Computed values

[r²SCAN] AmRu₂P₂ (space group No. 139): largest atomic moment = 6.46 μB, magnetisation = 0.93 T, size of the spin polarisation at Fermi level = 36 %, lead of parallel spins over the best other order = 11 meV per magnetic atom
[r²SCAN+U] Li₂NiMnTi₂O₈ (space group No. 12): largest atomic moment = 2.63 μB, magnetisation = 0.00 T, lead of parallel spins over the best other order = -22 meV per magnetic atom
[r²SCAN+rVV10] PbBiU4N4 (space group P4/mmm): largest atomic moment = 1.41 μB, magnetisation = 0.37 T, size of the spin polarisation at Fermi level = 84 %, lead of parallel spins over the best other order = 24 meV per magnetic atom
[r²SCAN+rVV10] GdSiI (space group No. 164): largest atomic moment = 7.07 μB, magnetisation = 0.00 T, size of the spin polarisation at Fermi level = 0.0 %, lead of parallel spins over the best other order = -18 meV per magnetic atom
[rev-vdW-DF2] LiTi₂Cl₆ (space group No. 162) (remark: the magnetic order is undecided): largest atomic moment = 1.11 μB, magnetisation = 0.19 T, lead of parallel spins over the best other order = 1 meV per magnetic atom
[r²SCAN+U] SrMnO₂ (space group No. 152): largest atomic moment = 3.83 μB, magnetisation = 0.00 T, lead of parallel spins over the best other order = -84 meV per magnetic atom
[r²SCAN] Ti2CoCu (space group P3m1): largest atomic moment = 1.54 μB, magnetisation = 0.00 T, size of the spin polarisation at Fermi level = 50 %
[r²SCAN+rVV10] Mn₃OsO₆ (space group No. 146): largest atomic moment = 3.80 μB, magnetisation = 1.21 T, size of the spin polarisation at Fermi level = 100 %, lead of parallel spins over the best other order = 35 meV per magnetic atom